DFT results

monoclinic (P21/c) HfO2 with Al on 6.25% of the cation sites, Y on 6.25% of the cation sites and compensating vacancies on 3.12% of the O sites, stress-free, one quasi-random Hf28Al2Y2O62 cell | DFT-PBEsol (remark: not checked against measurements; the polar phase is strongly distorted) | relative energy with respect to the ferroelectric Pca2_1 phase: -49.0 meV per formula unit
non-polar Pbcn-phase HfO2:Sn (3.12% cation-site substitution) with uncompensated vacancies on 3.12% of the O sites, stress-free, Hf31SnO62 SQS supercell, one configuration | r²SCAN+rVV10 (remark: not checked against measurements) | relative energy with respect to the ferroelectric Pca2_1 phase: 64.0 meV per formula unit
Te-doped m-HfO2 (P21/c), 3.12 cat% Te, stress-free, Hf31TeO64 SQS supercell, one configuration | r²SCAN+rVV10 (remark: not checked against measurements) | relative energy with respect to the ferroelectric Pca2_1 phase: -45.0 meV per formula unit
(Y, Nb):HfO2, antipolar orthorhombic Pbca, Y/(all cations) = 12.5%, Nb/(all cations) = 12.5%, stress-free, Hf24Y4Nb4O64 SQS supercell, one configuration | DFT (LDA) (remark: not checked against measurements) | relative energy with respect to the ferroelectric Pca2_1 phase: -14.5 meV per formula unit
monoclinic (P21/c) HfO2 with In on 6.25% of the cation sites and compensating vacancies on 1.56% of the O sites, stress-free, one quasi-random Hf30In2O63 cell | HSE06 on r²SCAN+rVV10 geometries (remark: not checked against measurements) | relative energy with respect to the ferroelectric Pca2_1 phase: -67.6 meV per formula unit
antipolar orthorhombic (Pbca) HfO2 with Al on 6.25% of the cation sites and compensating vacancies on 1.56% of the O sites, stress-free, one quasi-random Hf30Al2O63 cell | r²SCAN+rVV10 (remark: not checked against measurements) | relative energy with respect to the ferroelectric Pca2_1 phase: -3.5 meV per formula unit
Sn-doped m-Hf0.5Zr0.5O2 (P21/c), 12.5 cat% Sn, stress-free, Hf14Zr14Sn4O64 SQS supercell, one configuration | HSE06 on r²SCAN+rVV10 geometries (remark: not checked against measurements) | relative energy with respect to the ferroelectric Pca2_1 phase: -55.1 meV per formula unit
tetragonal ZrO2:Te (P42/nmc, Te at 3.12% of cations), stress-free, Zr31TeO64 SQS supercell, one configuration | DFT (LDA) (remark: the same calculation in r2SCAN+rVV10 missed its lab check) | relative energy with respect to the ferroelectric Pca2_1 phase: 18.8 meV per formula unit
Ce-doped m-Hf0.25Zr0.75O2 (P21/c), 6.25 cat% Ce, stress-free, Zr23Hf7Ce2O64 SQS supercell, one configuration | DFT (LDA) (remark: not checked against measurements) | relative energy with respect to the ferroelectric Pca2_1 phase: -27.2 meV per formula unit
t-phase (P42/nmc) HfO2 with Al and Gd dopants on 3.12% and 3.12% of the cation sites and compensating vacancies on 1.56% of the O sublattice, stress-free, Hf30AlGdO63 SQS supercell, one configuration | r²SCAN+rVV10 (remark: this method missed its lab check; the tetragonal cell is distorted, and is tetragonal only on average) | relative energy with respect to the ferroelectric Pca2_1 phase: 19.1 meV per formula unit
antipolar orthorhombic (Pbca) ZrO2 with Y on 12.5% of the cation sites and Ta on 12.5% of the cation sites, stress-free, one quasi-random Zr24Y4Ta4O64 cell | HSE06 on r²SCAN+rVV10 geometries (remark: not checked against measurements) | relative energy with respect to the ferroelectric Pca2_1 phase: -5.1 meV per formula unit
In-doped antipolar orthorhombic Pbca HfO2 with 18.8% In on the cation sites and 4.69% charge-compensating O vacancies on the O sites, stress-free, Hf26In6O61 SQS supercell, one configuration | DFT-PBEsol (remark: not checked against measurements) | relative energy with respect to the ferroelectric Pca2_1 phase: -2.7 meV per formula unit
monoclinic P21/c phase of HfO2 with 6.25 cat.% Sc, a compensating O-vacancy site fraction of 1.56% and an uncompensated one of 3.12%, stress-free, Hf30Sc2O61 SQS supercell, one configuration | DFT (LDA) (remark: not checked against measurements) | relative energy with respect to the ferroelectric Pca2_1 phase: -37.6 meV per formula unit
antipolar orthorhombic (Pbca) ZrO2 with Ce on 12.5% of the cation sites, stress-free, one quasi-random Zr28Ce4O64 cell | DFT (r2SCAN) (remark: not checked against measurements) | relative energy with respect to the ferroelectric Pca2_1 phase: -0.6 meV per formula unit
cation-anion co-doped ZrO2 (Nb on 12.5% of metal sites, N on 6.25% of anion sites) in the antipolar orthorhombic Pbca phase, stress-free, Zr28Nb4O60N4 SQS supercell, one configuration | HSE06 on r²SCAN+rVV10 geometries (remark: not checked against measurements) | relative energy with respect to the ferroelectric Pca2_1 phase: 2.6 meV per formula unit
Sm-doped m-HfO2 (P21/c), 6.25 cat% Sm, with 1.56% compensating O vacancies, stress-free, Hf30Sm2O63 SQS supercell, one configuration | DFT (r2SCAN) (remark: not checked against measurements) | relative energy with respect to the ferroelectric Pca2_1 phase: -44.5 meV per formula unit